HfZr₃Ti₄Al₆ (Imm2) by TM (remark: doubtful: it includes the strain energy of another functional's geometry) => energy of mixing from Hf2Ti2Al3 and Zr2Ti2Al3 in the P6/mmm structure 0.580 meV/atom
HfZrTi2Al3 (Amm2) by MACE-MPA-0 (machine-learned potential) => energy of mixing from Hf2Ti2Al3 and Zr2Ti2Al3 in the P6/mmm structure 0.027 meV/atom